gaseous RuHCl5 by r²SCAN-D4//ωB97X-D3(BJ) (remark: the singlet is spin-contaminated, so the true gap may be twice this; spin-contaminated; a species has a lower, rearranged form) → spin-state splitting (singlet minus triplet) 62.0 kJ mol⁻¹
gaseous Rh(CH3S)Cl2 by PBE0-D3(BJ)//ωB97X-D3(BJ) (remark: the singlet is spin-contaminated, so the true gap may be twice this) → spin-state splitting (singlet minus triplet) 17.3 kJ mol⁻¹
gaseous Mo(SiCl3)Br3 by PBE0-D3(BJ)//ωB97X-D3(BJ) (remark: the singlet is spin-contaminated, so the true gap may be twice this) → spin-state splitting (singlet minus triplet) 33.9 kJ mol⁻¹
gaseous RhO(hfac)(CO), hfac: hexafluoroacetylacetonate by ωB97M-V//ωB97X-D3(BJ) (remark: the singlet is spin-contaminated, so the true gap may be twice this) → spin-state splitting (singlet minus triplet) 33.2 kJ mol⁻¹